Simulation summary

| compound | space group | method | bulk modulus K [GPa] |
|---|---|---|---|
| NdTiSbO$_{6}$ | No. 2 | r²SCAN | 130 |